Calculations on gaseous CClBrI2 (name: bromochlorodiiodomethane) with ωB97X-D3(BJ) yield a I-C-I angle of 109 degrees.